formula, space group, functional, result
LaCu9Ag2, R-3m, r²SCAN, per-atom electron population of the occupied Ag(4d) states 9.9; normalized first moment of the occupied Ag 4d projected density of states about E_F -4.79 eV
Ag2Au9Sn, P4/mmm, r²SCAN, per-atom electron population of the occupied Ag(4d) states 9.9; normalized first moment of the occupied Ag 4d projected density of states about E_F -4.55 eV; per-atom electron population of the occupied Au(5d) states 9.8; normalized first moment of the occupied Au 5d projected density of states about E_F -4.41 eV; per-atom electron population of the occupied Sn(5s) states 1.7; normalized first moment of the occupied Sn 5s projected density of states about E_F -7.32 eV
Ca2CePaP4, P2/m, r²SCAN, per-atom electron population of the occupied P(3p) states 4.1; normalized first moment of the occupied P 3p projected density of states about E_F -2.36 eV
CmTiO4, P2/c, r²SCAN, per-atom electron population of the occupied O(2p) states 4.8; normalized first moment of the occupied O 2p projected density of states about E_F -2.54 eV
MnAlTe4, P2/m, r²SCAN+rVV10, per-atom electron population of the occupied Mn(3d) states 5.5; normalized first moment of the occupied Mn 3d projected density of states about E_F -3.18 eV; per-atom electron population of the occupied Al(3p) states 2.0; per-atom electron population of the occupied Te(5s) states 1.8; normalized first moment of the occupied Te 5s projected density of states about E_F -10.98 eV; per-atom electron population of the occupied Te(5p) states 4.3
La3Ni2Rh2Ge4, Immm, r²SCAN, per-atom electron population of the occupied La(5d) states 2.0; normalized first moment of the occupied La 5d projected density of states about E_F -2.58 eV; per-atom electron population of the occupied La(4f) states 0.2; normalized first moment of the occupied La 4f projected density of states about E_F -1.70 eV; per-atom electron population of the occupied Ni(3d) states 8.9; normalized first moment of the occupied Ni 3d projected density of states about E_F -1.96 eV
HfCuGa2, P4/mmm, r²SCAN, per-atom electron population of the occupied Hf(5d) states 3.4; normalized first moment of the occupied Hf 5d projected density of states about E_F -2.55 eV; per-atom electron population of the occupied Cu(3d) states 9.7; normalized first moment of the occupied Cu 3d projected density of states about E_F -3.15 eV; per-atom electron population of the occupied Ga(4s) states 1.1; normalized first moment of the occupied Ga 4s projected density of states about E_F -6.84 eV
La4Al2O9, P21/c, r²SCAN, per-atom electron population of the occupied La(5d) states 1.1; DOS-weighted average of E − E_VBM over occupied La 5d states -1.73 eV; per-atom electron population of the occupied La(4f) states 0.2; DOS-weighted average of E − E_VBM over occupied La 4f states -0.77 eV; per-atom electron population of the occupied Al(3p) states 0.7; DOS-weighted average of E − E_VBM over occupied Al 3p states -2.44 eV
La6Zn5In, Cmmm, r²SCAN, per-atom electron population of the occupied La(5d) states 2.6; normalized first moment of the occupied La 5d projected density of states about E_F -1.57 eV; per-atom electron population of the occupied La(4f) states 0.2; normalized first moment of the occupied La 4f projected density of states about E_F -0.93 eV; per-atom electron population of the occupied Zn(3d) states 9.9; normalized first moment of the occupied Zn 3d projected density of states about E_F -7.17 eV
VO(AsO4), Pna21, r²SCAN, per-atom electron population of the occupied V(3d) states 2.9; DOS-weighted average of E − E_VBM over occupied V 3d states -3.73 eV; per-atom electron population of the occupied As(4s) states 0.5; DOS-weighted average of E − E_VBM over occupied As 4s states -8.62 eV; per-atom electron population of the occupied As(4p) states 1.1; DOS-weighted average of E − E_VBM over occupied As 4p states -4.65 eV
YPd9In2, P4/mmm, r²SCAN, per-atom electron population of the occupied In(5p) states 1.8; normalized first moment of the occupied In 5p projected density of states about E_F -3.62 eV
Ba5In2Al2IrO13Cl, P63/mmc, r²SCAN, per-atom electron population of the occupied Ba(5p) states 5.9; DOS-weighted average of E − E_VBM over occupied Ba 5p states -11.78 eV; per-atom electron population of the occupied In(5s) states 0.5; DOS-weighted average of E − E_VBM over occupied In 5s states -6.10 eV; per-atom electron population of the occupied In(5p) states 0.8; DOS-weighted average of E − E_VBM over occupied In 5p states -4.10 eV
PtCu2Au, Fm-3m, r²SCAN, per-atom electron population of the occupied Pt(5d) states 9.3; normalized first moment of the occupied Pt 5d projected density of states about E_F -2.96 eV; per-atom electron population of the occupied Cu(3d) states 9.8; normalized first moment of the occupied Cu 3d projected density of states about E_F -2.45 eV; per-atom electron population of the occupied Au(5d) states 9.7; normalized first moment of the occupied Au 5d projected density of states about E_F -4.84 eV
Ti4GaAlC2, P-6m2, r²SCAN, per-atom electron population of the occupied Al(3p) states 2.4; normalized first moment of the occupied Al 3p projected density of states about E_F -2.47 eV; per-atom electron population of the occupied C(2p) states 3.3; normalized first moment of the occupied C 2p projected density of states about E_F -3.42 eV
YCuSnSeS2, Cmcm, r²SCAN, per-atom electron population of the occupied Se(4p) states 4.7; DOS-weighted average of E − E_VBM over occupied Se 4p states -2.94 eV; per-atom electron population of the occupied S(3p) states 4.7; DOS-weighted average of E − E_VBM over occupied S 3p states -3.05 eV
ZrNi9Sb2, P4/mmm, r²SCAN, per-atom electron population of the occupied Zr(4d) states 3.2; normalized first moment of the occupied Zr 4d projected density of states about E_F -3.30 eV; per-atom electron population of the occupied Ni(3d) states 8.9; normalized first moment of the occupied Ni 3d projected density of states about E_F -2.11 eV; per-atom electron population of the occupied Sb(5s) states 1.6; normalized first moment of the occupied Sb 5s projected density of states about E_F -11.14 eV
Nd2ONCl, P3m1, r²SCAN, per-atom electron population of the occupied Nd(5d) states 1.6; DOS-weighted average of E − E_VBM over occupied Nd 5d states -2.34 eV; per-atom electron population of the occupied O(2p) states 4.8; DOS-weighted average of E − E_VBM over occupied O 2p states -2.77 eV; per-atom electron population of the occupied N(2p) states 4.0; DOS-weighted average of E − E_VBM over occupied N 2p states -0.67 eV
Li2Ti2RhIrGa2, P-4m2, r²SCAN, per-atom electron population of the occupied Ga(4s) states 1.2; normalized first moment of the occupied Ga 4s projected density of states about E_F -6.90 eV; per-atom electron population of the occupied Ga(4p) states 2.7; normalized first moment of the occupied Ga 4p projected density of states about E_F -2.70 eV
BaLa3Cr3TiO12, P2/c, r²SCAN+U, per-atom electron population of the occupied Cr(3d) states 4.1; DOS-weighted average of E − E_VBM over occupied Cr 3d states -2.31 eV; per-atom electron population of the occupied Ti(3d) states 1.9; DOS-weighted average of E − E_VBM over occupied Ti 3d states -4.22 eV; per-atom electron population of the occupied O(2p) states 5.0; DOS-weighted average of E − E_VBM over occupied O 2p states -3.16 eV
BiMnO3, Cc, r²SCAN+U, per-atom electron population of the occupied Bi(6s) states 1.8; normalized first moment of the occupied Bi 6s projected density of states about E_F -9.75 eV; per-atom electron population of the occupied Bi(6p) states 1.3; normalized first moment of the occupied Bi 6p projected density of states about E_F -4.92 eV; per-atom electron population of the occupied Mn(3d) states 4.9; normalized first moment of the occupied Mn 3d projected density of states about E_F -4.27 eV
Y3Zn2, P4/mmm, r²SCAN, per-atom electron population of the occupied Y(4d) states 2.3; normalized first moment of the occupied Y 4d projected density of states about E_F -1.39 eV; per-atom electron population of the occupied Zn(3d) states 9.9; normalized first moment of the occupied Zn 3d projected density of states about E_F -7.19 eV
BaSrAgGe, F-43m, r²SCAN, per-atom electron population of the occupied Ge(4p) states 4.0; normalized first moment of the occupied Ge 4p projected density of states about E_F -0.79 eV
Au4GaGe, P2/m, r²SCAN, per-atom electron population of the occupied Ge(4s) states 1.8; normalized first moment of the occupied Ge 4s projected density of states about E_F -8.28 eV; per-atom electron population of the occupied Ge(4p) states 2.8; normalized first moment of the occupied Ge 4p projected density of states about E_F -4.11 eV
CaGd2Te4, P2/m, r²SCAN+rVV10, per-atom electron population of the occupied Gd(5d) states 1.9; per-atom electron population of the occupied Gd(4f) states 7.1; DOS-weighted average of E − E_VBM over occupied Gd 4f states -5.21 eV; per-atom electron population of the occupied Te(5s) states 1.7; DOS-weighted average of E − E_VBM over occupied Te 5s states -10.36 eV; per-atom electron population of the occupied Te(5p) states 4.8